Simulation summary

Calculations on CuAl (Pm, No. 6) with r2SCAN yield a density of 5.678 g cm⁻³, a ⟨dNN⟩ of 2.540 Å, an a-axis lattice constant of 6.356 Å, a cell parameter along the b axis of 2.760 Å, a c of 6.543 Å and a β angle of the conventional unit cell of 112.7 °. Experiment gives CuAl (η, C2/m) a density of 5.31 g/cm³.
Calculations on BaPdSbO6 (P312, No. 149) with PBEsol yield a density of electronic states g(E) within roughly 0.2 eV on either side of the Fermi level of 0.843 states/eV per atom, an isotropic shear modulus μ (Hill approximation) of 34.98 GPa, an isotropic Young's modulus in the Voigt–Reuss–Hill (VRH) scheme of 93.20 GPa, an elastic constant C11 of 177.7 GPa, an elastic constant C12 of 96.73 GPa and an elastic constant C13 of 56.68 GPa.
Calculations on Pd5Ge (R32, No. 155) with PBEsol yield an E_form of -0.26 eV/atom.
With r2SCAN, we obtain for MgHfSe3 (R-3, No. 148) a conduction-band effective mass of 0.93 m_0.
With r2SCAN, we obtain for Co2NiCdN (P4/mmm, No. 123) a density of electronic states g(E) within roughly 0.2 eV on either side of the Fermi level of 0.426 states/eV per atom, a spin polarization ratio near the Fermi energy of -67.46 % and a maximum spin magnetic moment on a single atom of 1.441 μB.
Calculations on Y5Co4Cu (P4/mmm, No. 123) with HSE06 yield a density of electronic states g(E) within roughly 0.2 eV on either side of the Fermi level of 0.554 states/eV per atom, a spin polarization ratio near the Fermi energy of -5.44 % and a maximum spin magnetic moment on a single atom of 1.663 μB.
With PBEsol, we obtain for CdSn3 (I4/mmm) a cell volume per atom of 25.5 Å^3/atom.
With r2SCAN, we obtain for Pd3S (Cmcm, No. 63) a density of electronic states g(E) within roughly 0.2 eV on either side of the Fermi level of 0.345 states/eV per atom.
Calculations on RuPd3Al4 (Im-3m, No. 229) with PBEsol yield a cell volume per atom of 13.8 Å^3/atom.
With PBEsol, we obtain for Mn2Fe2PdPt (P2/m, No. 10) (remark: not the ground state) a K0 of 163 GPa.
With BEEF-vdW, we obtain for MgBiO3 (R-3, No. 148) (+2% biaxial strain parallel to (10-10), zero out-of-plane strain) a calculated E_gap of 0.50 eV.
With PET-OMat-S (machine-learned potential), we obtain for HgSc2SeTe3 (P1, No. 1) a cell volume per atom of 36.2 Å^3/atom.
Calculations on LuAuSi (P63mc, No. 186) with HSE06 yield a calculated E_gap of 0.00 eV.
Calculations on WP2 (C2/m) (+3% biaxial strain in the (100) plane, other dimensions held) with r2SCAN+SOC yield a density of electronic states g(E) within roughly 0.2 eV on either side of the Fermi level of 0.285 states/eV per atom.
With TPSSh, we obtain for Ca2SnSe2S (Imm2) (+0.75% biaxial strain in the (001) plane) a calculated lowest direct bandgap of 1.879 eV.
With LDA, we obtain for Al3P2As (P3m1, No. 156) a directional harmonic mean hole mass ⟨1/mh*⟩⁻¹ of 0.303 m_0.